DFT results

rhombohedral PbMnZrO5 (R-3) by r2SCAN+U+rVV10 -> volume per atom 12 Å³/atom